{"formula": "Ge transport along the coincidence interface of Ru(0001) with TiN(111), Ti-terminated", "case": "matched at 16:13 surface cells, rotated by 13.9°, TiN strained by 0.3% and 0.3%", "xc": "PBEsol", "remark": "the same calculation in r2SCAN missed its lab check; an idealized interface", "Q = E_f + E_m along [2-1-10] (E_f = 0 if no defect must form) [eV]": 3.78, "Q = E_f + E_m along [01-10] (E_f = 0 if no defect must form) [eV]": 3.78, "activation energy in the easiest direction minus the bulk value [eV]": -0.97, "Q_gb,min − Q_bulk + E_seg [eV]": -1.69}
{"formula": "Cl diffusion along the Σ3 (112)[1-10] symmetric tilt grain boundary in fcc Cu", "xc": "r2SCAN", "remark": "this method missed its lab check; may depend on the cell's width", "Q = E_f + E_m along [1-10] (E_f = 0 if no defect must form) [eV]": 1.03, "activation energy in the easiest direction minus the bulk value [eV]": -0.41, "Q_gb,min − Q_bulk + E_seg [eV]": -1.06}
{"formula": "Cu diffusion along the Σ7 (0001) twist grain boundary in hcp Ru", "xc": "PBEsol", "remark": "the same calculation in r2SCAN missed its lab check", "Q = E_f + E_m along [3-1-20] (E_f = 0 if no defect must form) [eV]": 3.69, "Q = E_f + E_m along [-15-40] (E_f = 0 if no defect must form) [eV]": 3.69, "activation energy in the easiest direction minus the bulk value [eV]": -1.33, "Q_gb,min − Q_bulk + E_seg [eV]": -1.91}
{"formula": "Y diffusion along the Σ11 symmetric tilt grain boundary of fcc Ir with boundary plane (113) and tilt axis [1-10]", "xc": "PBEsol", "remark": "the same calculation in r2SCAN missed its lab check", "Q = E_f + E_m along [1-10] (E_f = 0 if no defect must form) [eV]": 3.51, "Q = E_f + E_m along [33-2] (E_f = 0 if no defect must form) [eV]": 4.26, "activation energy in the easiest direction minus the bulk value [eV]": -0.55, "Q_gb,min − Q_bulk + E_seg [eV]": -1.58}